hybrid DFT (HSE06) predicts that VRe (P21/m) (remark: doubtful: it includes the strain energy of another functional's geometry) has an energy relative to the Imma phase of 72.81 meV/atom.